Relaxed structures from a DFT study of an As vacancy near the interface of pseudomorphic Al0.25Ga0.75As on GaAs(001)

They can include metastable forms and reference structures, such as a clean host or a free molecule. Learned potentials proposed many of the starting structures, and made any amorphous part.

A periodic cell (Al12As95Ga84, charge -4, net moment 1 μB), relaxed in r2SCAN:
191
Lattice="11.3359 0 0 0 11.3359 0 0 0 34.0223" pbc="T T T"
As 1.373 1.367 0.685
As 7.04 1.377 0.675
As 4.214 4.21 0.676
As 9.88 4.216 0.682
As 1.375 7.044 0.676
As 7.045 7.043 0.68
As 4.203 9.88 0.687
As 9.882 9.882 0.678
Ga 5.636 2.802 2.092
Ga 11.303 2.801 2.091
Ga 2.801 5.635 2.088
Ga 8.468 5.636 2.095
Ga 5.635 8.47 2.091
Ga 11.302 8.468 2.091
Ga 2.795 11.299 2.101
Ga 8.467 11.304 2.088
As 4.218 1.385 3.521
As 9.885 1.384 3.52
As 1.385 4.22 3.52
As 7.052 4.219 3.523
As 4.219 7.051 3.52
As 9.887 7.053 3.523
As 1.38 9.883 3.527
As 7.052 9.888 3.52
Ga 2.815 2.815 4.935
Ga 8.482 2.815 4.935
Ga 5.647 5.649 4.936
Ga 11.317 5.648 4.935
Ga 2.815 8.48 4.936
Ga 8.482 8.484 4.935
Ga 5.648 11.317 4.935
Ga 11.313 11.316 4.937
As 1.397 1.399 6.361
As 7.066 1.398 6.361
As 4.232 4.233 6.362
As 9.9 4.233 6.362
As 1.398 7.065 6.362
As 7.066 7.067 6.361
As 4.232 9.9 6.361
As 9.898 9.901 6.364
Ga 2.832 -0.001 7.778
Ga 8.499 -0.001 7.78
Ga 5.666 2.833 7.779
Ga 11.334 2.833 7.779
Ga 2.832 5.666 7.78
Ga 8.501 5.668 7.779
Ga 5.667 8.501 7.779
Ga 11.335 8.501 7.779
As 4.25 1.417 9.202
As 9.918 1.417 9.202
As 1.416 4.251 9.203
As 7.084 4.251 9.202
As 4.25 7.084 9.202
As 9.919 7.085 9.203
As 1.416 9.919 9.202
As 7.084 9.919 9.203
Ga 0.015 0.017 10.623
Ga 5.683 0.016 10.623
Ga 2.85 2.85 10.623
Ga 8.518 2.851 10.624
Ga 0.017 5.685 10.625
Ga 5.684 5.684 10.624
Ga 2.85 8.518 10.623
Ga 8.518 8.519 10.624
As 1.432 1.435 12.042
As 7.101 1.434 12.044
As 4.267 4.268 12.044
As 9.936 4.268 12.043
As 1.435 7.102 12.045
As 7.102 7.102 12.043
As 4.268 9.935 12.043
As 9.935 9.938 12.045
Ga 2.862 0.028 13.465
Ga 8.529 0.031 13.472
Ga 0.028 2.864 13.47
Ga 5.696 2.863 13.47
Ga 2.864 5.696 13.472
Ga 8.532 5.699 13.468
Ga 0.031 8.534 13.47
Ga 5.697 8.531 13.47
As 4.277 1.444 14.881
As 9.947 1.449 14.885
As 1.446 4.279 14.885
As 7.115 4.282 14.881
As 4.282 7.114 14.885
As 9.95 7.117 14.88
As 7.113 9.947 14.885
As 1.449 9.951 14.883
Ga 0.035 0.038 16.315
Ga 5.696 0.032 16.314
Ga 2.866 2.863 16.316
Ga 8.538 2.877 16.317
Ga 0.038 5.709 16.313
Ga 5.711 5.706 16.316
Ga 2.871 8.538 16.316
Ga 8.542 8.54 16.316
As 1.445 1.454 17.73
As 7.117 1.451 17.713
As 4.288 4.285 17.713
As 9.954 4.301 17.723
As 1.451 7.127 17.722
As 7.131 7.119 17.726
As 4.287 9.951 17.729
As 9.963 9.954 17.722
Ga 8.542 0.042 19.148
Ga 5.703 2.869 19.149
Ga 2.878 5.709 19.148
Ga 2.844 0.013 19.166
Ga 0.035 2.89 19.163
Ga 8.562 5.728 19.181
Ga 0.039 8.541 19.177
Ga 5.72 8.539 19.165
As 4.272 1.449 20.539
As 9.95 1.465 20.55
As 1.443 4.326 20.559
As 7.128 4.287 20.552
As 4.295 7.117 20.552
As 9.97 7.137 20.604
As 1.444 9.942 20.595
As 7.16 9.942 20.559
Al 5.706 0.018 21.94
Ga 2.846 2.875 21.962
Ga 8.543 2.881 22.003
Al 5.719 5.707 21.983
Ga 2.82 8.439 22.04
Al 11.281 11.33 22.018
Al 0.12 5.791 22.071
Ga 8.628 8.621 22.087
As 1.432 1.445 23.331
As 4.305 9.929 23.32
As 7.089 1.442 23.364
As 4.285 4.271 23.363
As 9.964 4.317 23.39
As 7.15 7.111 23.388
As 1.348 7.268 23.568
As 10.104 9.874 23.555
Ga 2.805 5.707 24.71
Ga 2.782 11.257 24.732
Ga 8.538 11.308 24.71
Ga 0.014 2.839 24.787
Ga 5.67 2.841 24.799
Ga 5.68 8.504 24.786
Ga 8.608 5.766 24.887
As 10.09 7.254 26.114
As 4.226 1.388 26.156
As 9.845 1.456 26.183
As 1.415 4.27 26.2
As 7.099 4.275 26.186
As 4.281 7.021 26.182
As 7.105 9.915 26.2
Ga 1.432 9.978 26.258
Ga 2.744 8.402 27.494
Al 11.174 11.277 27.549
Ga 2.794 2.79 27.576
Ga 8.453 2.838 27.607
Al 5.656 5.626 27.602
Al 11.246 5.693 27.559
Ga 8.526 8.4 27.556
Al 5.627 11.295 27.577
As 1.345 1.348 28.978
As 7.038 1.38 29.021
As 4.213 4.21 29.022
As 9.899 4.227 29.028
As 1.391 7.007 29.035
As 7.049 7.056 29.03
As 4.193 9.849 28.976
As 9.829 9.883 29.056
Ga 5.626 2.794 30.427
Ga 11.305 2.782 30.414
Ga 2.782 5.61 30.441
Ga 8.468 5.637 30.425
Ga 5.614 8.472 30.413
Ga 11.311 8.466 30.398
Ga 2.791 11.284 30.381
Ga 8.432 11.288 30.451
As 4.199 1.365 31.849
As 9.875 1.374 31.863
As 1.373 4.19 31.88
As 7.047 4.214 31.864
As 4.209 7.041 31.862
As 9.889 7.054 31.86
As 1.38 9.883 31.853
As 7.018 9.874 31.886
Ga 2.794 2.778 33.274
Ga 8.465 2.797 33.269
Al 5.629 5.631 33.267
Al 11.295 5.627 33.266
Ga 2.792 8.463 33.262
Ga 8.464 8.462 33.267
Al 5.61 11.297 33.275
Al 11.297 11.294 33.262

A periodic cell (Al12As95Ga84, charge -4, net moment 1 μB), relaxed in r2SCAN:
191
Lattice="11.3359 0 0 0 11.3359 0 0 0 34.0223" pbc="T T T"
As 1.424 1.423 0.678
As 7.09 1.425 0.681
As 4.262 4.26 0.681
As 9.928 4.265 0.678
As 1.426 7.103 0.686
As 7.095 7.091 0.676
As 4.261 9.931 0.679
As 9.938 9.932 0.686
Ga 2.841 0.007 2.092
Ga 8.508 0.006 2.091
Ga 0.005 2.841 2.088
Ga 5.674 2.84 2.095
Ga 2.839 5.675 2.091
Ga 8.506 5.674 2.093
Ga 0.011 8.514 2.102
Ga 5.675 8.507 2.088
As 4.255 1.421 3.524
As 9.923 1.422 3.521
As 1.419 4.255 3.521
As 7.088 4.255 3.524
As 4.256 7.088 3.521
As 9.923 7.089 3.523
As 1.424 9.927 3.529
As 7.088 9.922 3.521
Ga 0.002 0.006 4.938
Ga 5.671 0.003 4.936
Ga 2.837 2.838 4.936
Ga 8.505 2.837 4.936
Ga 0.003 5.671 4.936
Ga 5.67 5.672 4.936
Ga 2.84 8.505 4.937
Ga 8.505 8.506 4.935
As 1.418 1.42 6.363
As 7.085 1.418 6.362
As 4.251 4.252 6.363
As 9.92 4.253 6.362
As 1.418 7.086 6.362
As 7.086 7.087 6.362
As 4.253 9.92 6.363
As 9.919 9.921 6.362
Ga 2.837 0.004 7.779
Ga 8.505 0.004 7.78
Ga 0.003 2.839 7.78
Ga 5.671 2.837 7.779
Ga 2.837 5.672 7.78
Ga 8.505 5.672 7.779
Ga 0.004 8.506 7.779
Ga 5.672 8.505 7.78
As 4.251 1.418 9.202
As 9.919 1.419 9.201
As 1.418 4.253 9.201
As 7.086 4.253 9.2
As 4.252 7.087 9.2
As 9.92 7.087 9.2
As 1.418 9.921 9.201
As 7.086 9.921 9.201
Ga 0.002 0.004 10.623
Ga 5.67 0.002 10.624
Ga 2.836 2.837 10.624
Ga 8.505 2.838 10.623
Ga 0.003 5.672 10.623
Ga 5.671 5.671 10.623
Ga 2.838 8.505 10.623
Ga 8.505 8.506 10.623
As 1.415 1.419 12.045
As 7.085 1.418 12.043
As 4.251 4.252 12.043
As 9.919 4.253 12.044
As 1.419 7.085 12.043
As 7.085 7.086 12.044
As 4.251 9.918 12.046
As 9.919 9.921 12.043
Ga 8.501 0.001 13.47
Ga 5.666 2.833 13.468
Ga 11.335 2.836 13.472
Ga 2.834 5.668 13.47
Ga 8.502 5.669 13.47
Ga 0 8.503 13.465
Ga 5.669 8.501 13.472
Ga 2.831 11.334 13.469
As 4.246 1.413 14.879
As 9.914 1.417 14.884
As 7.081 4.248 14.879
As 1.416 4.25 14.884
As 4.249 7.081 14.884
As 9.919 7.086 14.879
As 1.411 9.914 14.881
As 7.084 9.917 14.884
Ga 2.826 2.824 16.316
Ga 8.489 2.828 16.317
Ga 5.66 5.655 16.315
Ga 11.333 5.67 16.313
Ga 2.827 8.496 16.315
Ga 8.503 8.5 16.315
Ga 5.656 11.328 16.312
Ga 11.328 11.331 16.313
As 1.41 1.401 17.721
As 7.063 1.409 17.721
As 4.244 4.233 17.724
As 9.913 4.246 17.712
As 1.412 7.078 17.727
As 7.079 7.076 17.712
As 4.237 9.913 17.721
As 9.911 9.918 17.727
Ga 11.318 2.817 19.148
Ga 8.491 5.657 19.149
Ga 5.651 8.481 19.148
Ga 5.633 2.798 19.18
Ga 2.821 5.641 19.162
Ga 0.011 8.516 19.165
Ga 2.82 11.321 19.177
Ga 8.47 11.325 19.161
As 9.892 1.407 20.55
As 9.909 7.085 20.538
As 4.221 1.388 20.603
As 1.415 4.199 20.555
As 7.071 4.229 20.552
As 4.239 7.062 20.551
As 1.415 9.913 20.594
As 7.033 9.914 20.556
Al 11.332 5.644 21.939
Al 0.021 0.07 22.019
Ga 8.469 2.807 22.003
Al 5.642 5.631 21.983
Ga 2.911 8.532 22.04
Ga 8.476 8.504 21.962
Ga 2.728 2.725 22.084
Al 5.561 11.23 22.066
As 1.419 7.043 23.319
As 9.903 9.915 23.33
As 7.03 1.382 23.389
As 4.236 4.196 23.387
As 9.905 4.259 23.363
As 7.076 7.062 23.362
As 1.476 1.246 23.552
As 4.083 10.002 23.564
Ga 0.032 2.802 24.709
Ga 5.632 8.536 24.71
Ga 0.078 8.552 24.732
Ga 2.835 5.659 24.786
Ga 8.495 5.666 24.798
Ga 8.501 11.324 24.787
Ga 5.57 2.726 24.886
As 4.076 1.239 26.107
As 9.881 1.489 26.181
As 1.421 4.231 26.199
As 7.058 4.232 26.184
As 4.315 7.055 26.181
As 9.944 7.106 26.157
As 7.066 9.92 26.2
Ga 1.341 9.883 26.278
Ga 2.923 8.573 27.502
Al 0.043 0.147 27.555
Al 5.63 0.079 27.556
Ga 2.926 2.797 27.554
Ga 8.488 2.871 27.605
Al 0.03 5.697 27.578
Al 5.698 5.667 27.601
Ga 8.535 8.531 27.578
As 7.093 1.421 29.027
As 4.265 4.272 29.029
As 9.941 4.283 29.021
As 1.471 7.125 28.982
As 7.111 7.107 29.021
As 4.315 9.93 29.035
As 9.97 9.975 28.984
As 1.439 1.492 29.055
Ga 2.85 0.005 30.397
Ga 8.53 0.011 30.418
Ga 5.68 2.847 30.424
Ga 2.843 5.699 30.416
Ga 8.522 5.69 30.427
Ga 0.032 8.524 30.384
Ga 5.707 8.533 30.441
Ga 0.028 2.883 30.451
As 4.26 1.423 31.86
As 9.938 1.438 31.864
As 1.438 4.293 31.889
As 7.099 4.266 31.864
As 4.272 7.103 31.863
As 9.947 7.113 31.851
As 1.431 9.933 31.854
As 7.122 9.938 31.883
Al 0.014 0.01 33.263
Al 5.679 0.011 33.267
Ga 2.846 2.842 33.268
Ga 8.512 2.843 33.269
Al 0.01 5.696 33.277
Al 5.676 5.678 33.267
Ga 2.846 8.516 33.262
Ga 8.529 8.513 33.275

A periodic cell (Al12As95Ga84, charge -3), relaxed in r2SCAN:
191
Lattice="11.3359 0 0 0 11.3359 0 0 0 34.0223" pbc="T T T"
As 1.393 1.387 0.691
As 7.06 1.397 0.682
As 4.233 4.23 0.681
As 9.9 4.235 0.687
As 1.395 7.065 0.683
As 7.065 7.064 0.686
As 4.223 9.899 0.691
As 9.902 9.901 0.684
Ga 5.653 2.82 2.094
Ga 11.32 2.818 2.094
Ga 2.819 5.652 2.09
Ga 8.486 5.653 2.097
Ga 5.652 8.487 2.093
Ga 11.32 8.486 2.094
Ga 2.812 11.315 2.103
Ga 8.485 11.321 2.09
As 4.236 1.403 3.525
As 9.903 1.403 3.524
As 1.403 4.238 3.524
As 7.07 4.238 3.527
As 4.237 7.07 3.524
As 9.905 7.071 3.527
As 1.399 9.902 3.532
As 7.071 9.906 3.524
Ga 2.825 2.825 4.937
Ga 8.492 2.825 4.938
Ga 5.658 5.659 4.939
Ga 11.327 5.659 4.938
Ga 2.825 8.49 4.939
Ga 8.492 8.494 4.938
Ga 5.658 11.327 4.938
Ga 11.323 11.327 4.94
As 1.408 1.41 6.362
As 7.077 1.41 6.363
As 4.243 4.244 6.363
As 9.911 4.244 6.363
As 1.409 7.076 6.364
As 7.077 7.078 6.363
As 4.243 9.911 6.362
As 9.91 9.912 6.364
Ga 5.665 2.832 7.782
Ga 11.333 2.832 7.782
Ga 2.831 5.665 7.783
Ga 8.499 5.666 7.782
Ga 5.665 8.5 7.782
Ga 11.333 8.5 7.782
Ga 2.831 11.333 7.781
Ga 8.498 11.334 7.783
As 4.249 1.416 9.2
As 9.917 1.417 9.201
As 1.416 4.25 9.201
As 7.084 4.25 9.201
As 4.25 7.084 9.2
As 9.918 7.085 9.202
As 1.415 9.918 9.201
As 7.083 9.918 9.201
Ga 0.003 0.005 10.625
Ga 5.671 0.004 10.626
Ga 2.837 2.838 10.625
Ga 8.505 2.838 10.626
Ga 0.005 5.673 10.627
Ga 5.672 5.672 10.626
Ga 2.838 8.505 10.625
Ga 8.506 8.507 10.626
As 1.421 1.423 12.038
As 7.089 1.423 12.039
As 4.256 4.256 12.039
As 9.925 4.257 12.038
As 1.424 7.091 12.04
As 7.09 7.091 12.038
As 4.257 9.924 12.038
As 9.924 9.927 12.04
Ga 2.843 0.01 13.466
Ga 8.51 0.012 13.472
Ga 0.01 2.845 13.47
Ga 5.677 2.844 13.47
Ga 2.846 5.677 13.472
Ga 8.514 5.68 13.468
Ga 0.012 8.515 13.469
Ga 5.679 8.512 13.47
As 4.26 1.427 14.875
As 9.929 1.432 14.879
As 1.429 4.262 14.879
As 7.098 4.264 14.875
As 4.265 7.097 14.879
As 9.932 7.1 14.874
As 1.431 9.934 14.877
As 7.096 9.93 14.879
Ga 0.016 0.018 16.313
Ga 5.677 0.014 16.313
Ga 2.847 2.844 16.316
Ga 8.519 2.858 16.317
Ga 0.019 5.69 16.313
Ga 5.692 5.687 16.315
Ga 2.851 8.519 16.315
Ga 8.523 8.521 16.316
As 1.427 1.435 17.723
As 7.099 1.433 17.708
As 4.27 4.267 17.707
As 9.937 4.283 17.716
As 1.433 7.109 17.716
As 7.113 7.101 17.719
As 4.269 9.933 17.723
As 9.945 9.936 17.716
Ga 8.527 0.027 19.148
Ga 5.688 2.854 19.148
Ga 2.863 5.693 19.147
Ga 0.019 2.874 19.161
Ga 8.546 5.712 19.179
Ga 0.023 8.525 19.175
Ga 5.703 8.523 19.162
Ga 2.829 11.333 19.165
As 4.258 1.435 20.534
As 9.936 1.451 20.546
As 7.114 4.272 20.547
As 4.281 7.104 20.547
As 1.429 4.31 20.553
As 9.955 7.122 20.598
As 1.43 9.928 20.59
As 7.145 9.928 20.552
Al 5.697 0.009 21.937
Ga 2.837 2.865 21.962
Ga 8.534 2.872 22.003
Al 5.71 5.698 21.982
Ga 2.81 8.429 22.04
Al 11.271 11.32 22.017
Al 0.111 5.779 22.066
Ga 8.616 8.612 22.084
As 1.424 1.437 23.329
As 4.297 9.921 23.317
As 7.081 1.435 23.361
As 4.277 4.263 23.36
As 9.958 4.31 23.387
As 7.143 7.104 23.386
As 1.338 7.258 23.563
As 10.094 9.864 23.551
Ga 2.801 5.705 24.709
Ga 2.784 11.258 24.731
Ga 8.536 11.305 24.708
Ga 0.013 2.837 24.787
Ga 5.67 2.841 24.797
Ga 5.678 8.502 24.786
Ga 8.61 5.766 24.885
As 10.095 7.259 26.109
As 4.229 1.391 26.157
As 9.845 1.456 26.182
As 1.416 4.27 26.2
As 7.102 4.278 26.184
As 4.281 7.021 26.181
As 7.105 9.915 26.199
Ga 1.445 9.99 26.272
Ga 2.757 8.409 27.499
Ga 2.802 2.798 27.577
Ga 8.461 2.846 27.606
Al 5.664 5.634 27.601
Al 11.254 5.702 27.556
Ga 8.535 8.407 27.554
Al 5.635 11.303 27.578
Al 11.182 11.289 27.554
As 1.356 1.36 28.985
As 7.048 1.39 29.024
As 4.223 4.22 29.024
As 9.909 4.238 29.029
As 1.4 7.017 29.038
As 7.059 7.066 29.031
As 4.205 9.86 28.982
As 9.838 9.892 29.058
Ga 5.639 2.808 30.427
Ga 11.318 2.799 30.416
Ga 2.796 5.623 30.441
Ga 8.482 5.65 30.425
Ga 5.63 8.486 30.415
Ga 11.324 8.48 30.398
Ga 2.805 11.297 30.383
Ga 8.445 11.302 30.451
As 4.215 1.381 31.854
As 9.891 1.39 31.867
As 1.389 4.207 31.886
As 7.062 4.229 31.868
As 4.225 7.057 31.866
As 9.905 7.069 31.864
As 1.395 9.898 31.858
As 7.034 9.889 31.892
Ga 2.812 2.797 33.275
Ga 8.483 2.815 33.269
Al 11.314 5.647 33.268
Al 5.647 5.65 33.269
Ga 2.811 8.481 33.262
Ga 8.483 8.48 33.268
Al 5.629 11.316 33.278
Al 11.316 11.313 33.264

A periodic cell (Al12As95Ga84, charge -3), relaxed in r2SCAN:
191
Lattice="11.3359 0 0 0 11.3359 0 0 0 34.0223" pbc="T T T"
As 1.436 1.434 0.684
As 7.102 1.437 0.687
As 4.273 4.271 0.686
As 9.939 4.277 0.682
As 1.438 7.114 0.692
As 7.107 7.103 0.681
As 4.272 9.942 0.683
As 9.949 9.943 0.691
Ga 2.851 0.017 2.094
Ga 8.518 0.016 2.094
Ga 0.015 2.851 2.09
Ga 5.684 2.851 2.097
Ga 2.849 5.684 2.093
Ga 8.516 5.684 2.095
Ga 0.021 8.524 2.103
Ga 5.685 8.518 2.09
As 4.265 1.432 3.527
As 9.933 1.433 3.524
As 1.43 4.266 3.524
As 7.099 4.266 3.527
As 4.267 7.099 3.524
As 9.934 7.1 3.525
As 1.435 9.938 3.532
As 7.099 9.933 3.524
Ga 0.009 0.013 4.94
Ga 5.678 0.009 4.938
Ga 2.842 2.844 4.938
Ga 8.511 2.844 4.938
Ga 0.009 5.678 4.937
Ga 5.677 5.678 4.939
Ga 2.846 8.511 4.939
Ga 8.511 8.511 4.937
As 1.425 1.427 6.365
As 7.093 1.425 6.363
As 4.258 4.259 6.363
As 9.927 4.259 6.363
As 1.425 7.093 6.362
As 7.093 7.093 6.363
As 4.26 9.927 6.364
As 9.926 9.928 6.362
Ga 2.837 0.003 7.782
Ga 8.504 0.003 7.782
Ga 0.002 2.838 7.783
Ga 5.67 2.837 7.782
Ga 2.836 5.671 7.782
Ga 8.505 5.671 7.782
Ga 0.003 8.505 7.781
Ga 5.671 8.505 7.782
As 4.251 1.418 9.202
As 9.919 1.419 9.2
As 1.418 4.252 9.201
As 7.086 4.252 9.2
As 4.252 7.086 9.2
As 9.92 7.087 9.2
As 1.418 9.92 9.201
As 7.086 9.92 9.201
Ga 2.829 2.83 10.626
Ga 8.497 2.83 10.626
Ga 5.664 5.664 10.626
Ga 11.332 5.664 10.626
Ga 2.83 8.498 10.625
Ga 8.498 8.498 10.625
Ga 5.663 11.331 10.627
Ga 11.331 11.333 10.625
As 1.409 1.412 12.04
As 7.079 1.411 12.038
As 4.245 4.245 12.038
As 9.913 4.246 12.039
As 1.412 7.079 12.038
As 7.08 7.08 12.039
As 4.245 9.912 12.04
As 9.912 9.915 12.037
Ga 5.655 2.822 13.468
Ga 11.324 2.825 13.472
Ga 2.823 5.657 13.47
Ga 8.491 5.658 13.47
Ga 5.658 8.49 13.472
Ga 11.326 8.492 13.466
Ga 2.821 11.323 13.469
Ga 8.491 11.326 13.47
As 4.236 1.403 14.874
As 9.904 1.406 14.879
As 1.406 4.24 14.879
As 7.071 4.237 14.874
As 4.239 7.071 14.879
As 9.909 7.076 14.875
As 1.402 9.904 14.876
As 7.074 9.907 14.879
Ga 2.815 2.812 16.316
Ga 8.478 2.816 16.317
Ga 5.649 5.644 16.315
Ga 11.322 5.658 16.313
Ga 2.816 8.484 16.315
Ga 8.492 8.488 16.315
Ga 5.645 11.316 16.312
Ga 11.317 11.319 16.313
As 1.399 1.39 17.716
As 7.053 1.399 17.716
As 4.234 4.222 17.719
As 9.902 4.236 17.708
As 1.402 7.067 17.722
As 7.068 7.065 17.707
As 4.227 9.902 17.716
As 9.9 9.908 17.723
Ga 11.309 2.809 19.147
Ga 8.482 5.647 19.148
Ga 5.643 8.472 19.147
Ga 5.624 2.789 19.179
Ga 2.812 5.632 19.162
Ga 0.002 8.507 19.165
Ga 2.811 11.312 19.175
Ga 8.462 11.316 19.161
As 9.884 1.4 20.546
As 7.063 4.221 20.547
As 4.232 7.054 20.547
As 9.901 7.078 20.534
As 4.213 1.38 20.598
As 1.408 4.191 20.552
As 1.407 9.905 20.59
As 7.026 9.906 20.553
Al 11.327 5.639 21.937
Al 0.016 0.064 22.016
Ga 8.464 2.801 22.003
Al 5.637 5.625 21.982
Ga 2.906 8.526 22.039
Ga 8.471 8.499 21.962
Ga 2.723 2.72 22.083
Al 5.557 11.225 22.065
As 1.415 7.038 23.317
As 9.899 9.912 23.328
As 7.026 1.378 23.387
As 4.231 4.192 23.386
As 9.901 4.254 23.361
As 7.072 7.058 23.36
As 1.472 1.241 23.55
As 4.078 9.998 23.562
Ga 0.031 2.8 24.708
Ga 5.631 8.534 24.709
Ga 0.079 8.553 24.73
Ga 2.834 5.658 24.786
Ga 8.495 5.666 24.797
Ga 8.5 11.323 24.787
Ga 5.569 2.726 24.885
As 4.077 1.241 26.109
As 9.88 1.49 26.182
As 1.421 4.231 26.199
As 7.058 4.234 26.185
As 4.315 7.056 26.181
As 9.946 7.107 26.157
As 7.066 9.92 26.2
Ga 1.346 9.891 26.272
Ga 2.927 8.579 27.5
Al 5.635 0.083 27.557
Al 0.048 0.154 27.555
Ga 2.93 2.802 27.554
Ga 8.491 2.876 27.605
Al 0.034 5.701 27.578
Al 5.702 5.672 27.601
Ga 8.539 8.534 27.576
As 7.099 1.427 29.029
As 4.271 4.278 29.031
As 9.947 4.289 29.023
As 1.477 7.131 28.982
As 7.117 7.113 29.024
As 4.32 9.936 29.038
As 9.976 9.981 28.985
As 1.444 1.498 29.058
Ga 2.857 0.012 30.398
Ga 8.538 0.018 30.416
Ga 5.687 2.855 30.425
Ga 2.851 5.707 30.415
Ga 8.529 5.697 30.427
Ga 0.039 8.532 30.383
Ga 5.713 8.541 30.441
Ga 0.035 2.891 30.451
As 4.268 1.432 31.864
As 9.946 1.446 31.867
As 1.447 4.302 31.892
As 7.107 4.274 31.868
As 4.28 7.112 31.866
As 9.956 7.122 31.854
As 1.439 9.941 31.858
As 7.13 9.947 31.886
Al 0.024 0.021 33.264
Al 5.69 0.023 33.269
Ga 2.857 2.853 33.269
Ga 8.522 2.853 33.269
Al 0.021 5.708 33.278
Al 5.687 5.689 33.269
Ga 2.856 8.526 33.263
Ga 8.54 8.524 33.275

A periodic cell (Al12As95Ga84, charge -2, net moment 1 μB), relaxed in r2SCAN:
191
Lattice="11.3359 0 0 0 11.3359 0 0 0 34.0223" pbc="T T T"
As 1.39 1.38 0.691
As 7.057 1.388 0.681
As 4.229 4.222 0.681
As 9.897 4.224 0.688
As 1.39 7.052 0.681
As 7.058 7.055 0.688
As 4.224 9.892 0.689
As 9.894 9.892 0.682
Ga 5.65 2.813 2.098
Ga 11.318 2.811 2.101
Ga 2.816 5.645 2.097
Ga 8.484 5.646 2.101
Ga 5.649 8.481 2.101
Ga 11.315 8.477 2.096
Ga 2.812 11.309 2.106
Ga 8.483 11.315 2.097
As 4.235 1.398 3.525
As 9.901 1.397 3.526
As 1.401 4.233 3.525
As 7.067 4.232 3.526
As 4.234 7.065 3.525
As 9.902 7.066 3.527
As 1.396 9.896 3.528
As 7.068 9.901 3.526
Ga 2.824 2.822 4.941
Ga 8.491 2.822 4.942
Ga 5.657 5.656 4.942
Ga 11.326 5.656 4.942
Ga 2.822 8.487 4.942
Ga 8.491 8.49 4.941
Ga 5.657 11.324 4.942
Ga 11.323 11.323 4.942
As 1.407 1.407 6.363
As 7.076 1.408 6.364
As 4.242 4.242 6.364
As 9.91 4.242 6.364
As 1.408 7.075 6.365
As 7.076 7.076 6.364
As 4.242 9.909 6.363
As 9.909 9.909 6.365
Ga 5.665 2.832 7.784
Ga 11.334 2.832 7.784
Ga 2.832 5.665 7.784
Ga 8.5 5.666 7.785
Ga 5.665 8.5 7.784
Ga 11.333 8.499 7.785
Ga 2.831 11.333 7.784
Ga 8.499 11.334 7.784
As 4.25 1.417 9.202
As 9.917 1.418 9.202
As 1.416 4.252 9.203
As 7.084 4.251 9.202
As 4.25 7.085 9.202
As 9.918 7.086 9.203
As 1.416 9.919 9.203
As 7.084 9.919 9.203
Ga 0.005 0.008 10.626
Ga 5.673 0.008 10.626
Ga 2.84 2.842 10.626
Ga 8.507 2.842 10.627
Ga 0.007 5.676 10.628
Ga 5.673 5.675 10.626
Ga 2.84 8.509 10.626
Ga 8.508 8.51 10.627
As 1.423 1.428 12.039
As 7.091 1.427 12.041
As 4.258 4.261 12.041
As 9.926 4.261 12.04
As 1.425 7.096 12.043
As 7.092 7.095 12.04
As 4.258 9.928 12.039
As 9.926 9.931 12.043
Ga 2.847 0.017 13.464
Ga 8.514 0.018 13.471
Ga 0.013 2.852 13.468
Ga 5.681 2.851 13.47
Ga 2.849 5.684 13.471
Ga 8.517 5.686 13.467
Ga 0.016 8.523 13.471
Ga 5.682 8.519 13.468
As 4.262 1.434 14.877
As 9.933 1.44 14.881
As 1.431 4.27 14.88
As 7.101 4.272 14.878
As 4.268 7.105 14.881
As 9.934 7.107 14.877
As 1.436 9.944 14.882
As 7.099 9.937 14.88
Ga 0.022 0.032 16.313
Ga 5.682 0.023 16.309
Ga 2.852 2.855 16.312
Ga 8.524 2.866 16.314
Ga 0.022 5.698 16.309
Ga 5.695 5.697 16.312
Ga 2.858 8.53 16.314
Ga 8.526 8.529 16.313
As 7.104 1.442 17.708
As 1.432 1.452 17.728
As 4.273 4.279 17.709
As 9.941 4.292 17.72
As 1.436 7.12 17.714
As 7.117 7.111 17.723
As 4.278 9.944 17.727
As 9.949 9.946 17.715
Ga 8.532 0.035 19.14
Ga 5.694 2.866 19.138
Ga 2.865 5.708 19.139
Ga 2.839 0.014 19.156
Ga 0.025 2.892 19.164
Ga 8.548 5.719 19.175
Ga 0.029 8.536 19.167
Ga 5.713 8.536 19.163
As 4.268 1.451 20.532
As 9.937 1.462 20.544
As 7.116 4.283 20.55
As 4.285 7.113 20.548
As 1.431 4.34 20.564
As 9.96 7.133 20.596
As 1.439 9.942 20.581
As 7.161 9.938 20.562
Al 5.712 0.029 21.928
Ga 2.85 2.893 21.944
Al 11.287 -0.001 21.998
Ga 8.539 2.883 21.994
Al 5.712 5.71 21.979
Ga 2.823 8.455 22.022
Al 0.1 5.806 22.078
Ga 8.627 8.605 22.086
As 1.426 1.469 23.302
As 4.311 9.936 23.306
As 7.094 1.444 23.364
As 4.278 4.28 23.366
As 9.956 4.317 23.39
As 7.141 7.11 23.392
As 10.106 9.889 23.55
As 1.363 7.291 23.575
Ga 2.803 5.712 24.728
Ga 2.78 11.289 24.674
Ga 8.534 11.307 24.72
Ga 0.022 2.849 24.776
Ga 5.661 2.835 24.794
Ga 5.681 8.519 24.78
Ga 8.597 5.758 24.883
As 4.213 1.377 26.148
As 10.085 7.245 26.105
Ga 1.408 9.873 26.075
As 9.887 1.428 26.174
As 1.415 4.272 26.203
As 7.095 4.263 26.184
As 4.26 7.056 26.184
As 7.108 9.913 26.203
Ga 2.802 2.794 27.57
Ga 8.466 2.821 27.616
Al 5.653 5.634 27.613
Al 11.235 5.685 27.554
Ga 2.714 8.388 27.578
Ga 8.527 8.391 27.55
Al 5.625 11.295 27.567
Al 11.206 11.256 27.587
As 1.371 1.34 28.974
As 7.04 1.373 29.017
As 4.219 4.208 29.021
As 9.901 4.222 29.029
As 7.056 7.057 29.03
As 4.185 9.861 28.975
As 1.364 6.989 29.061
As 9.844 9.862 29.053
Ga 5.64 2.799 30.432
Ga 11.305 2.776 30.413
Ga 8.474 5.637 30.434
Ga 5.617 8.467 30.413
Ga 11.312 8.466 30.433
Ga 2.804 11.291 30.405
Ga 8.447 11.296 30.448
Ga 2.8 5.606 30.454
As 4.216 1.376 31.856
As 9.886 1.377 31.866
As 1.382 4.186 31.875
As 7.058 4.218 31.869
As 4.218 7.048 31.867
As 9.891 7.052 31.874
As 1.392 9.889 31.865
As 7.029 9.878 31.874
Ga 2.809 2.789 33.282
Ga 8.48 2.806 33.277
Al 5.644 5.64 33.275
Al 11.311 5.63 33.272
Ga 2.808 8.472 33.275
Ga 8.47 8.471 33.275
Al 5.631 11.307 33.278
Al 11.311 11.304 33.273
